compound  symmetry  theory  remark  result
ScNiRh$_{4}$Ga$_{2}$  P4/mmm  r²SCAN  -  V$_{zz}$ at the Sc nucleus 0.03 ×10²¹ V/m²; V$_{zz}$ at the Ni nucleus 7.94 ×10²¹ V/m²; (V$_{xx}$ − V$_{yy}$)/V$_{zz}$ at the Ni site 0.00; absolute value of eQV_zz/h at the nickel nucleus 31.1 MHz; highest pure quadrupole resonance frequency of nickel 15.6 MHz; V$_{zz}$ at the Rh nucleus 0.98 ×10²¹ V/m²
Sr$_{2}$CaLaS$_{4}$  P2/m  r²SCAN+rVV10  -  average Bader charge of Sr 1.46 e; average Bader charge of Ca 1.49 e; average Bader charge of La 1.73 e; average Bader charge of S -1.54 e
CoPd2Te6  P-31m  r²SCAN+rVV10  -  reflectivity (450 nm) 62 %; reflectivity (550 nm) 60 %; reflectivity (633 nm) 64 %; reflectivity (650 nm) 64 %
calcium pentafluoroaluminate  P2$_{1}$2$_{1}$2$_{1}$  HSE  -  calculated E$_{gap}$ 9.85 eV
La8CoNi2Ir  P2/m  r²SCAN  -  number of 3d electrons per nickel atom in filled states 8.8; occupied Ni 3d band centre relative to E$_{F}$ -2.30 eV; number of 5d electrons per iridium atom in filled states 7.9; occupied Ir 5d band centre relative to E$_{F}$ -3.00 eV
Sr$_{2}$MgAg$_{3}$Sb$_{4}$  P$\bar{4}$m2  r²SCAN+rVV10  -  G-modulus 21.0 GPa; E-modulus 56.0 GPa; Poisson ratio (ν) 0.34; ρ 6.36 g cm⁻³; bulk modulus B 56.5 GPa; universal elastic anisotropy (A$_{U}$) 0.24
Cu$_{3}$Ir$_{4}$O$_{12}$  Im$\bar{3}$  r²SCAN  -  mean atomic spin moment of copper including its induced spin density 0.73 μB; mean atomic spin moment of iridium including its induced spin density 1.27 μB
Au$_{5}$Zn$_{5}$Al  P$\bar{1}$  r²SCAN  -  average Bader charge of Au -0.77 e; average Bader charge of Zn 0.43 e; average Bader charge of Al 1.71 e
CrCo$_{3}$Ir$_{12}$  P4/mmm  r²SCAN  -  Cr atomic magnetic moment μ(Cr) -2.28 μB
Cs3BaGe2Br9  P-3m1  r²SCAN+rVV10  -  absolute value of eQV_zz/h at the germanium nucleus 0.448 MHz; highest pure quadrupole resonance frequency of germanium 0.075 MHz
CeBePuN3  P21/m  r²SCAN  -  shortest Be–N distance 1.69 Å; shortest Pu–N distance 2.28 Å; shortest Ce–N distance 2.46 Å
RhInBi  F$\bar{4}$3m  r²SCAN  -  average Bader charge of Rh -0.81 e; average Bader charge of In 0.57 e; average Bader charge of Bi 0.24 e
Ba$_{3}$Au$_{2}$  R$\bar{3}$c  r²SCAN  metallic, and in good metals electrons carry most of the heat  bulk/shear modulus ratio 2.40; longitudinal wave speed c$_{L}$ 2.32 km s⁻¹; shear sound velocity 1.20 km s⁻¹; mean sound speed 1.35 km s⁻¹; Θ$_{D}$ 113 K; minimum phonon thermal conductivity 0.21 W m⁻¹ K⁻¹
LiAuI$_{4}$  P2$_{1}$/c  r²SCAN+rVV10 shifted to the HSE06 gap  -  index of refraction for 589 nm light polarized perpendicular to the bc-plane 2.82; refractive index along the b axis at 589 nm 2.54; refractive index n$_{c}$ at 589 nm 4.34
Ba$_{3}$Bi$_{2}$F  Cmcm  r²SCAN+rVV10  -  ħω_p 2.39 eV; rms band velocity at the Fermi level 5.43 ×10⁵ m/s; interconnect figure of merit ρλ 53.2 ×10⁻¹⁶ Ω m²; ħω_p,min 0.12 eV; max. plasma freq. 3.28 eV; ρλ along the most favorable axis 34.1 ×10⁻¹⁶ Ω m²
NiAuF  Cmc21  r²SCAN  -  magnitude of the Ni spin magnetic moment with spin-orbit coupling 1.40 μB
MgFe$_{2}$PaO$_{6}$  R3  r²SCAN+U shifted to the HSE06 gap  -  n$_{o}$(589 nm) 2.24; refractive index n$_{c}$ at 589 nm 2.23
Na2LiAs2  C2/m  r²SCAN  -  ħω_p 2.94 eV; rms band velocity at the Fermi level 4.71 ×10⁵ m/s; interconnect figure of merit ρλ 27.3 ×10⁻¹⁶ Ω m²; ħω_p,min 2.04 eV; max. plasma freq. 3.57 eV; ρλ along the most favorable axis 20.0 ×10⁻¹⁶ Ω m²
Mg3MoH6  R-3  r²SCAN  -  number of 4d electrons per molybdenum atom in filled states 6.4; occupied Mo 4d band center relative to the valence band maximum -1.77 eV; number of 1s electrons per hydrogen atom in filled states 1.4; occupied H 1s band center relative to the valence band maximum -5.89 eV
C12H6Cl4  C2/c  r²SCAN+rVV10  -  splitting of the top two valence bands 0.00 eV
CaMg$_{3}$Ta$_{2}$N$_{6}$  C2/m  r²SCAN  -  splitting of the top two valence bands 0.15 eV
SrEuBr$_{4}$  P2/m  r²SCAN+rVV10  -  m$_{h}$* (DOS) 21 m0; VB effective density of states at 300 K 2.5e+21 per cm³; separation of the two highest valence bands in the VBM spin channel 0.00 eV
K$_{3}$Pb$_{2}$PaTe$_{6}$  C2/m  r²SCAN+rVV10  -  calculated E$_{gap}$ 1.31 eV
Sc$_{3}$Cu$_{6}$Ga$_{5}$  Immm  r²SCAN  -  mean Bader basin volume V$_{Bader}$ of Sc 11.5 Å3; mean Bader basin volume V$_{Bader}$ of Cu 15.0 Å3; mean Bader basin volume V$_{Bader}$ of Ga 17.4 Å3